- Co<sub>2</sub>NiFe<sub>3</sub> (space group C2/m, no. 12): WC density of states N(E) averaged over approximately E<sub>F</sub> ± 0.4 eV 0.988 states/eV per atom, degree of spin polarisation around E<sub>F</sub> -46.91 %, highest spin moment of any atom 2.671 Bohr magnetons